Calculated properties

- hexagonal VP in No. 194: r²SCAN+SOC density of states within about 0.2 eV of the Fermi level 0.947 states/eV per atom
- IrCuAl2 in P4/mmm: r²SCAN density of states within about 0.2 eV of the Fermi level 0.343 states/eV per atom, mean Fermi velocity 7.290 10⁵ m/s, Drude plasma energy (mean over directions) 6.387 eV, Drude plasma energy (in the basal plane) 6.936 eV, Drude plasma energy (along c) 5.114 eV, resistivity times mean free path, ρλ (mean over directions) 9.910 10⁻¹⁶ Ω m²
- bcc K: r²SCAN density of states within about 0.2 eV of the Fermi level 0.703 states/eV per atom, mean Fermi velocity 8.988 10⁵ m/s, Drude plasma energy (mean over directions) 4.243 eV, resistivity times mean free path, ρλ (mean over directions) 22.92 10⁻¹⁶ Ω m² [expt.: plasma energy 3.84 eV (300 K, extrapolated from infrared, Drude fit from infrared)]
- body-centered cubic Ba, +2.4% uniaxial strain along [111], other dimensions held: r²SCAN density of states within about 0.2 eV of the Fermi level 1.261 states/eV per atom, mean Fermi velocity 3.782 10⁵ m/s, Drude plasma energy (mean over directions) 2.800 eV, Drude plasma energy (in the basal plane) 2.757 eV, Drude plasma energy (along c) 2.886 eV, resistivity times mean free path, ρλ (mean over directions) 26.67 10⁻¹⁶ Ω m²
- Ti2ZrC3 in I4/mmm, on the lattice of Ti2VC3: GGA-PBE density of states within about 0.2 eV of the Fermi level 0.125 states/eV per atom
- shandite Sn₂Ni₃S₂, +1.5% biaxial strain in the (0001) plane: DFT-LDA density of states within about 0.2 eV of the Fermi level 0.476 states/eV per atom, energy relative to the unstrained cell 2.989 meV/atom, mean in-plane stress, positive in tension 2.123 GPa
- A15 V₃Si in No. 223: GGA-PBEsol density of states within about 0.2 eV of the Fermi level 1.506 states/eV per atom
- tetragonal InTi₂ in No. 139, on the lattice of Ti2Cd: PBE+SOC density of states within about 0.2 eV of the Fermi level 1.114 states/eV per atom, mean Fermi velocity 2.840 10⁵ m/s
- rhombohedral TiZrSi in No. 160: GGA-PBEsol density of states within about 0.2 eV of the Fermi level 0.452 states/eV per atom, mean Fermi velocity 2.400 10⁵ m/s, shear modulus (Hill average) 34.20 GPa, Young's modulus (Hill average) 92.62 GPa, elastic constant C11 122.4 GPa, elastic constant C12 96.10 GPa
- monoclinic Mo₃Nb in No. 10: r²SCAN density of states within about 0.2 eV of the Fermi level 0.469 states/eV per atom, mean Fermi velocity 7.529 10⁵ m/s, shear modulus (Hill average) 106.8 GPa, Young's modulus (Hill average) 280.1 GPa, Drude plasma energy (mean over directions) 7.499 eV, resistivity times mean free path, ρλ (mean over directions) 7.978 10⁻¹⁶ Ω m²
- tetragonal Ru₂YSi₂ in No. 139: optB88-vdW density of states within about 0.2 eV of the Fermi level 0.501 states/eV per atom
- cubic MoVSi in No. 216, on the lattice of VCoSi: PBE+rVV10L density of states within about 0.2 eV of the Fermi level 0.691 states/eV per atom, mean Fermi velocity 3.526 10⁵ m/s, spin polarisation near the Fermi level 26.93 %, largest spin moment on one atom 0.965 μB
- SnGe in P63mc: SCAN density of states within about 0.2 eV of the Fermi level 0.029 states/eV per atom
- Ti2IrAl in P4/mmm: GGA-PBEsol density of states within about 0.2 eV of the Fermi level 1.010 states/eV per atom, mean Fermi velocity 3.105 10⁵ m/s
- trigonal NbTaC₂ in No. 164: r²SCAN density of states within about 0.2 eV of the Fermi level 0.387 states/eV per atom, mean Fermi velocity 4.820 10⁵ m/s
- hexagonal TaN in No. 186: GGA-PBE density of states within about 0.2 eV of the Fermi level 0.216 states/eV per atom, mean Fermi velocity 3.083 10⁵ m/s, energy relative to the WC type structure 392.6 meV/atom
- cubic CuLi₂Ge in No. 216, on the lattice of Li2AuGe: MS2 density of states within about 0.2 eV of the Fermi level 0.284 states/eV per atom, mean Fermi velocity 8.860 10⁵ m/s
- A15 AlMo₃: DFT-LDA density of states within about 0.2 eV of the Fermi level 0.421 states/eV per atom
- ε-TiH₂: rev-vdW-DF2 density of states within about 0.2 eV of the Fermi level 0.407 states/eV per atom, mean Fermi velocity 2.307 10⁵ m/s, energy relative to the fluorite structure -2.16 meV/atom
- rhombohedral SiTaC₂ in No. 166: r²SCAN density of states within about 0.2 eV of the Fermi level 0.244 states/eV per atom, mean Fermi velocity 6.951 10⁵ m/s, Drude plasma energy (mean over directions) 5.856 eV, Drude plasma energy (in the basal plane) 5.593 eV, Drude plasma energy (along c) 6.348 eV, resistivity times mean free path, ρλ (mean over directions) 10.78 10⁻¹⁶ Ω m²
- cubic AgLa in No. 221: r²SCAN density of states within about 0.2 eV of the Fermi level 0.856 states/eV per atom, mean Fermi velocity 5.292 10⁵ m/s, Drude plasma energy (mean over directions) 5.064 eV, resistivity times mean free path, ρλ (mean over directions) 12.29 10⁻¹⁶ Ω m²
- sobolevskite (BiPd) in No. 194, on the lattice of PdTe: GGA-PBE density of states within about 0.2 eV of the Fermi level 0.452 states/eV per atom, mean Fermi velocity 8.643 10⁵ m/s
- tetragonal CuMo in No. 123: GGA-PBEsol density of states within about 0.2 eV of the Fermi level 0.654 states/eV per atom, mean Fermi velocity 5.702 10⁵ m/s, Drude plasma energy (mean over directions) 7.649 eV, Drude plasma energy (in the basal plane) 8.774 eV, Drude plasma energy (along c) 4.641 eV, resistivity times mean free path, ρλ (mean over directions) 5.983 10⁻¹⁶ Ω m²
- Ti3AlC in Pm-3m, -2.25% biaxial strain in the (001) plane, other dimensions held: GGA-PBE density of states within about 0.2 eV of the Fermi level 0.582 states/eV per atom